{"compound": "gallium zinc oxide (amorphous, 1 Ga per 2 Zn)", "system": "O atom (of a hydroxyl; neighbours Ga at 1.91 Å (which has 4 O), Zn at 2.02 Å (4 O); H at 0.984 Å; 0.98 Å from the defect) at interstitial H (charge +1; as a hydroxyl; nearest metals Ga at 2.5 Å, Zn at 2.5 Å, Zn at 2.8 Å, Ga at 3.0 Å and Zn at 3.3 Å), broadening width 1 eV, energies corrected to reproduce the experimental peak in ZnO", "method": "LAK with a full core hole on r²SCAN geometries", "remark": "such values missed their lab check; a learned potential made the glass; includes a lasting rearrangement of the glass", "X-ray absorption onset E_onset at the O K edge (0.25 Mb criterion) [eV]": 533.82, "O K-edge XAS centroid (528–548 eV) [eV]": 539.34, "1st peak energy in O K-XANES (of 3 peaks) [eV]": 536.0, "O K-edge absorption peak energy (2nd of 3 peaks) [eV]": 538.7, "E_peak (O K-edge absorption, peak 3 of 3) [eV]": 546.2}